Simulation summary

At the HSE12 level, TaRhZn2 (P4mm) shows a cell volume per atom of 15.0 Å^3/atom.
According to r2SCAN, Mn2FeNi (Pmm2) has a cell volume per atom of 10.2 Å^3/atom.
At the r2SCAN level, Ir2InGa (P4/mmm) shows a DOS within ~0.2 eV of EF of 0.294 states/eV per atom and an average Fermi velocity of 8.390 10⁵ m/s.
According to HSE06, TiTaV2Ge2 (P4mm) has an elastic stiffness coefficient c33 of 386.5 GPa, an elastic stiffness coefficient c44 of 74.57 GPa and a VRH Poisson's ratio of 0.331.